According to DFT-HSE06, Pb2HgS3 (Immm) has a computed VBM–CBM gap of 0.4 eV. At the optB88-vdW level, lead metatantalate (No. 123) (remark: without LO-TO splitting) shows a highest-frequency Γ mode without LO–TO splitting of 877 cm^-1.